Q: What does PET-OMat-S (machine-learned potential) give for monoclinic Y2Mn2Ga2B (space group C2/m, #12)?
A: The bulk modulus is 85 GPa.

Task: estimate the PET-OMAD-S (machine-learned potential) result for rhombohedral InAlTe2 (space group R-3m, #166).
Answer: bulk modulus 43 GPa

Task: estimate the PET-MAD-S 1.6+D3(BJ) (machine-learned potential) result for tetragonal Mg2SnSe4 (space group I-42m, #121).
Answer: bulk modulus 30 GPa

Task: estimate the SevenNet-l3i5 (machine-learned potential) result for trigonal BaSrSc4O8 (space group P-31m, #162).
Answer: bulk modulus 72 GPa

Task: estimate the DFT (PBEsol) result for tetragonal AuCu4 (space group I4/mmm, #139).
Answer: bulk modulus 168 GPa

Q: What does SevenNet-l3i5 (machine-learned potential) give for monoclinic NiPd3Ge4 (space group Pm, #6)?
A: The bulk modulus is 122 GPa.

Q: What does DFT (r2SCAN) give for orthorhombic CdZr3N (space group Cmcm, #63)?
A: The bulk modulus is 130 GPa.

Q: What does PET-OMat-S (machine-learned potential) give for AlB2-type niobium diboride (space group P6/mmm, #191)?
A: The bulk modulus is 263 GPa.

Task: estimate the DFT (r2SCAN) result for tetragonal HfZr2Cu (space group P4/mmm, #123).
Answer: bulk modulus 111 GPa

Q: What does PET-OMat-S (machine-learned potential) give for tetragonal ScTaMn4 (space group P4/mmm, #123)?
A: The bulk modulus is 99 GPa.

Q: What does PET-OMat-S (machine-learned potential) give for rhombohedral LiCo2IO6 (space group R3, #146)?
A: The bulk modulus is 117 GPa.

Task: estimate the rigid-ion Morse (force field) result for cubic Ba6ZrO8 (space group Fm-3m, #225).
Answer: bulk modulus 58 GPa

Task: estimate the DFT (PBEsol) result for tetragonal Ti4NbMoNi2 (space group P4/mmm, #123).
Answer: bulk modulus 165 GPa

Task: estimate the vdW-DF2 result for tetragonal barium tungsten oxide (space group I4_1/amd, #141).
Answer: bulk modulus 54 GPa
Experimentally, BaWO4 (I41/a) has a bulk modulus of 57 GPa.

Task: estimate the hybrid DFT (HSE06) result for tetragonal dialuminum tritelluride (space group I4_1md, #109).
Answer: bulk modulus 20 GPa

Task: estimate the DFT (r2SCAN) result for trigonal InAl5As4Bi2 (space group P3m1, #156) (on the lattice of InAl5As4Sb2).
Answer: bulk modulus 66 GPa

Q: What does DFT (r2SCAN) give for cubic Re3Si (space group Fm-3m, #225)?
A: The bulk modulus is 337 GPa.

Task: estimate the PET-OMat-S (machine-learned potential) result for Ca2Sb3AsP2 (space group P1).
Answer: bulk modulus 38 GPa

Q: What does DFT (PBEsol) give for monoclinic Ti3B2O (space group C2/c, #15)?
A: The bulk modulus is 209 GPa.

Task: estimate the r2SCAN+D3(BJ) result for monoclinic TaHf2S2Se4 (space group Cm, #8).
Answer: bulk modulus 38 GPa

Task: estimate the hybrid DFT (HSE06) result for monoclinic Mg6O5Se (space group C2/m, #12).
Answer: bulk modulus 127 GPa

Q: What does DFT (r2SCAN) give for monoclinic Ti10PdPt (space group C2/m, #12)?
A: The bulk modulus is 134 GPa.

Q: What does MACE-MPA-0 (machine-learned potential) give for monoclinic Hf2PdSi2 (space group C2/m, #12)?
A: The bulk modulus is 162 GPa.

Task: estimate the DFT (PBEsol) result for tetragonal CaPtN (space group P4_2/mmc, #131).
Answer: bulk modulus 118 GPa